monoclinic HfO2 in P21/c, Nb on Hf's site next to Sn on Hf's site, charge -2, spin 1/2, about C1 symmetry, nucleus: Nb with 7 O at 1.95 to 2.28 Å, part of the defect and with the most spin
functional: PBEsol on HSE06 geometries
net spin within the atom's Voronoi cell: 0.671 electrons